Calculated properties

YThBi (P4/nmm)
functional: r2SCAN+rVV10
formation energy: -0.59 eV/atom

Rb₂Be₃(CN₂)₄ (C222)
functional: r2SCAN
formation energy: -0.58 eV/atom

Cs₃Sr₂Cl₇ (I4/mmm)
functional: HSE06
formation energy: -2.40 eV/atom

HoHg (Pm-3m)
functional: r2SCAN
formation energy: -0.59 eV/atom

KNiAs (P6₃/mmc)
functional: r2SCAN+rVV10
formation energy: -0.27 eV/atom

BiO₂ (Fm3̄m)
functional: r2SCAN
formation energy: -0.91 eV/atom

CrOF (Cmcm)
functional: r2SCAN+rVV10
formation energy: -2.70 eV/atom

OsSi4As3P (P1)
functional: r2SCAN
formation energy: -0.23 eV/atom

Na2Ti2As2O (I4/mmm)
functional: r2SCAN
formation energy: -1.44 eV/atom

Rb₂SnI₆ (P2₁/c)
functional: r2SCAN+rVV10
formation energy: -1.02 eV/atom

La₃As₂O₇Br (P4₂/mnm)
functional: r2SCAN
formation energy: -2.83 eV/atom

Ba4Hf3S10 (I4/mmm)
functional: r2SCAN
formation energy: -2.17 eV/atom

Zr₄SiSb₂ (I4/mcm)
functional: PBE
formation energy: -0.75 eV/atom

MnNi2Be2 (P4/mmm)
functional: r2SCAN
formation energy: -0.32 eV/atom

MnAlO₂(OH)₂ (Pm)
functional: r2SCAN
formation energy: -2.04 eV/atom

GdPt2Ge2 (C2/m)
functional: r2SCAN
formation energy: -0.93 eV/atom

LaTiSi (I4/mmm)
functional: PBE
formation energy: -0.55 eV/atom

MnAuF₆ (I4/mmm)
functional: r2SCAN+U
formation energy: -1.90 eV/atom

ZnCN₂ (R3̄m)
functional: r2SCAN
formation energy: -0.10 eV/atom

Ca₂MgNi₇B₂ (R3̄m)
functional: r2SCAN
formation energy: -0.29 eV/atom

PbICl (Pnma)
functional: r2SCAN+rVV10
formation energy: -1.10 eV/atom

MnCoBe2 (Fm-3m)
functional: r2SCAN
formation energy: -0.22 eV/atom

UZrTa₂N₄ (P3̄m1)
functional: r2SCAN
formation energy: -1.47 eV/atom

Lu2Au2Al (Immm)
functional: r2SCAN
formation energy: -0.74 eV/atom